With r2SCAN, we obtain for intermetallic Ag₂Al in Cm, No. 8 a (ρλ)_max (worst transport axis) of 14.5 ×10⁻¹⁶ Ω m².